DFT results

monoclinic HfO2 (space group P21/c), B on Hf's site, charge +3, B relaxed off the site, like an interstitial beside a vacancy by PBEsol → on-site force constant of B along the softest direction 11.2 eV/Å², B self-force constant in the principal direction of intermediate stiffness 32.5 eV/Å², maximum principal value of the onsite force-constant tensor Φ_ii of the boron atom 44.3 eV/Å²